Within r²SCAN+rVV10, BeO(10−10) covered by Au(001) (remark: this method failed a lab check: a work of adhesion's change between two substrates) is found to have a work of separation W_sep of 0.640 J/m2, a work of adhesion Wad (at most 2γ_metal) of 0.637 J/m2 and a contact angle of 123 deg.
RbTmS2(0001) [R-3m] covered by InGaO3(10-10) [P6_3/mmc] was studied in r²SCAN+rVV10, where its work of separation W_sep equals 0.316 J/m2, its minimum distance across the interface d_min equals 3.04 Å and its interface dipole Δ equals 2.60 eV.
Within r²SCAN+rVV10, Cu2O(111) covered by Ir(111) is found to have a separation between the metal and substrate slabs of 1.99 Å.
the Cu2ZnSnS4(100) [I-4]/ZnO(11-20) [P6_3mc] interface was studied in r²SCAN+rVV10 with HSE06 band edges, where its valence band offset Ev(Cu2ZnSnS4) − Ev(ZnO) equals 1.86 eV and its conduction band offset Ec(Cu2ZnSnS4) − Ec(ZnO) equals 0.671 eV.
Within r²SCAN+rVV10, Bi(0001) on TaN-ended TaN(10−11) (tungsten carbide structure) is found to have a work of separation W_sep of 1.18 J/m2, a work of adhesion Wad (at most 2γ_metal) of 0.622 J/m2, a contact angle of 0 deg and a separation between the metal and substrate slabs of 2.65 Å.
Within r²SCAN+rVV10 with HSE06 band edges, WO3(−101) covered by Au(111) is found to have a φBn of 0.123 eV.
La4SnSb2 in I-42d was studied in DFT-r2SCAN, where its bulk modulus B equals 53 GPa.
Zn4SeS3 in I-42m was studied in an estimate of the branch point (r²SCAN), where its branch-point energy EBP above the valence-band edge equals 1.48 eV.